Simulation summary

According to RPBE//rev-vdW-DF2, CH3Br adsorbed on Si-terminated TiSi(210) (axes b < c < a) (remark: the same calculation in rev-vdW-DF2 missed its lab check on binding energies) has a harmonic ΔG_ads at 200 °C, 10 Pa of 0.90 eV, a harmonic ΔG_ads at 300 °C, 10 Pa of 1.12 eV and a harmonic ΔG_ads at 400 °C, 10 Pa of 1.34 eV.
According to RPBE + Boltzmann transport, MoNi3 (Pmmn) (with the a axis shorter than b) (remark: the same calculation in r2SCAN missed its lab check) has an electrical resistivity due to phonon scattering at 673 K, current along a of 122 micro-ohm cm, a phonon-limited electrical resistivity along b at 673 K of 26.5 micro-ohm cm, a ρph along the c axis at 673 K of 161 micro-ohm cm and a direction-averaged phonon-limited resistivity at 673 K of 57.5 micro-ohm cm.
At the HSE06 ΔSCF on r2SCAN geometries level, a Ga atom (with a share of the trapped electrons; neighbours O at 1.86, 1.87 and 1.96 Å; nearest metal Zn at 2.47 Å; 4.33 Å from the defect) at an O vacancy holding one H (charge -1; as H on metal; the missing O was bonded to 2 In and 2 Zn; nearest metals Zn at 2.0 Å, In at 2.1 Å, In at 2.3 Å, Zn at 2.4 Å and Ga at 2.7 Å) in amorphous In-Ga-Zn-O (In:Ga:Zn = 2:1:2) (remark: not checked against measurements; a learned potential made the glass; it may ionize in a larger cell; metals trap two of the electrons, and in HSE06 such forms are almost never as stable as charge +1; without the cell's charged background, about 0.2 eV higher per unit of positive charge) shows a XPS chemical shift ΔEb of the Ga 2p level relative to its mean in the defect-free film of -0.65 eV.
At the r2SCAN+rVV10//rev-vdW-DF2 level, bulk solid SiH₄ (molecular crystal, space group P212121, 4 formula units per primitive cell, hypothetical packing copied from the Ge analogue) (remark: the same calculation in rev-vdW-DF2 missed its lab check on differences between like compounds; melting and decomposition are ignored; the crystal has an imaginary mode) shows a common logarithm of the equilibrium vapor pressure in Pa at -175 °C of 2.8, a common logarithm of the equilibrium vapor pressure in Pa at -125 °C of 5.7, a common logarithm of the equilibrium vapor pressure in Pa at 25 °C of 8.4 and an equilibrium sublimation temperature at p = 1 Torr of 91 K.
At the r2SCAN on r2SCAN+rVV10 geometries level, the reaction Ta-O + H2 → Ta-H + H-O of one molecule with one Ta-O bond in Ta₂O₅ in the amorphous state (mean over 3 typical bonds) (remark: the same calculation in r2SCAN+rVV10 missed its lab check on reaction energies; a learned potential made the glass; the search is unsure in glasses with a metal; reducing the cations instead may be far more favourable; at some sites the attacked bond doesn't fully break) shows a ΔE_rxn (vs. free molecule + empty glass, negative = favourable) of 1.44 eV.
According to HSE06 + Boltzmann transport with a constant relaxation time, the platinum copper boride Pt₉Cu₃B₅ (P6̄2m) (r2SCAN structure) (remark: the same calculation in r2SCAN missed its lab check on Hall coefficients for a constant mean free path; the mean Hall coefficient's sign depends on the scattering that is assumed; so anisotropic that a polycrystal's value can lie far from the mean) has a low-field Hall coefficient R0 for H ∥ a at T = 295 K of -0.220 ×10⁻¹⁰ m³/C, an initial slope dρ_H/dB of the ordinary Hall resistivity at 295 K for B ∥ c (negative if electron-like) of 10.1 ×10⁻¹⁰ m³/C and a low-field ordinary Hall constant at 295 K, averaged over field directions (positive if hole-like) of 3.23 ×10⁻¹⁰ m³/C.
According to HSE06, an adatom of Sc on free-standing monolayer 2H-WS2 (remark: such sites, shapes and spins missed their lab check) has a z(Sc) − z(outer atomic plane), charge state q = +1 of 1.72 angstrom, a Sc Bader charge, charge state +1 of 1.27 e, an overall spin moment when the charge is 0 of 3 μ_B, a d(Sc–S) to the nearest neighbour at q = 0 of 2.53 angstrom, a z(Sc) − z(outer atomic plane), charge state q = 0 of 1.76 angstrom and a Sc Bader charge, charge state 0 of 1.04 e.
According to LDA, Nb,N-codoped monoclinic Hf₀.₅Zr₀.₅O₂ (P21/c) with Nb on 6.25% of cation sites and N on 3.12% of anion sites (stress-free, one quasi-random Hf15Zr15Nb2O62N2 cell) (remark: not checked against measurements) has an ε∞ (mean) of 5.37.
According to r2SCAN+rVV10 on rescaled r2SCAN geometries, H trapped at a vacancy of N in vanadium nitride (VN) (P6̄m2) (H next to 6 V and 8 N) (remark: not checked against measurements) has an Eb of interstitial H to the vacancy (no ZPE, Eb > 0 for attraction) of 0.98 eV and a zero-point-corrected vacancy binding energy E_bind of interstitial H (ZPE from r2SCAN, positive when binding is favorable) of 1.11 eV.
According to DD-r2SCAN, Ru on Ga's site in zinc-blende GaAs (F-43m) (net spin 0 μB at charge +1 and 1 μB at charge 0) (remark: from an extrapolated curve; such barriers missed their lab check, and real ones can be far lower) has a ΔEb for electron capture, q = +1 (classical, from potential energy curves along the configuration coordinate) of 0.48 eV.
According to BEEF-vdW on rescaled rev-vdW-DF2 geometries, diffusion of subsurface H toward the Al/Rh-terminated RhAl(110) surface (the most weakly bound atom of an adsorbed layer of 10.6 H atoms/nm² (8 per cell), with the others left on the surface, from its most stable site up to 2.15 Å deep to that on the surface) (remark: not checked against measurements) has an overall ΔE‡ (no ZPE correction) of 0.06 eV.
At the RPBE level, Al on Sc's site paired with one Sc vacancy in ScAl intermetallic (Pm3̄m) (remark: not checked against measurements) shows an association energy for Sc vacancy and Al on Sc's site (> 0 is attractive) of 0.22 eV.
At the r2SCAN molecular dynamics level, the recoil ejection of Cl from the surface of pristine W(110) after an uptake of 1.2 Cl atoms nm⁻² (kick along the outward normal to the Cl atom, which has 3 Cl-W bonds to the surface and is outermost, 0.85 nm² cell at 0 K, one trajectory after a recoil of 4.43 eV) shows a sphere-integrated magnetic moment on the Cl after 10.55 fs of 0.00 μ_B, a sphere-integrated magnetic moment on the Cl after 23.26 fs of 0.00 μ_B, a sphere-integrated magnetic moment on the Cl after 38.57 fs of 0.00 μ_B, a sphere-integrated magnetic moment on the Cl after 54.12 fs of 0.00 μ_B, a sphere-integrated magnetic moment on the Cl after 77.09 fs of 0.00 μ_B and a sphere-integrated magnetic moment on the Cl after 103.72 fs of 0.37 μ_B.
At the LDA level, the wurtzite polymorph of Al₀.₈₃Sc₀.₁₇N with 4.17 vacancies per 100 cation sites charge-balanced by 4.17 vacancies per 100 N sites (stress-free, one quasi-random Al38Sc8N46 cell, uniform polarization reversal through the layered hexagonal structure) (remark: the same calculation in r2SCAN+rVV10 missed its lab check; real films switch at far lower fields) shows an intrinsic coercive field from the maximum slope of the switching path, forward of 11.1 MV/cm and a backward intrinsic coercive field (maximum-slope estimate from the switching path) of 12.2 MV/cm.
According to transition-state theory on rev-vdW-DF2//r2SCAN+rVV10 (no better than guessing on published processes), the initial uptake of MoO2Cl2 after the inhibitor 1,2,4-triazole (100 Pa; a layer with a one-molecule gap in each cell wherever it stays) on bare Mo(110) versus amorphous Si3N4 with 4.3 NH2 and 4.3 NH per nm² (precursor at 10 Pa) (remark: this method missed its lab check on sticking probabilities; first steps on ideal surfaces, not a film's selectivity; one patch of a glass that a learned potential made; the slab has a lower form; this approach missed its lab check on selectivity; uptake on Mo(110) may be too high) has a log10 of the uptake rate ratio of Mo(110) to Si₃N₄ at 550 °C of 7.3.
At the LAK ΔSCF on r2SCAN geometries level, a Ti atom (bonded to 5 N at 2.05 to 2.16 Å; 2.2 Å from the defect's centre; 4.3 Å into the electrode from the electrode's outer plane) at an N vacancy (4.3 Å into the electrode from the electrode's outer plane) in a stack of TiN(001)/a-Al₂O₃/TiN(001) stack with 5.2 extra O atoms per nm² (remark: atoms' shifts narrowly missed their lab check; one small model of the interface; the stack has a lower, rebuilt form) shows a ΔBE (Ti 2p, same atom, with defect minus without) of -0.30 eV.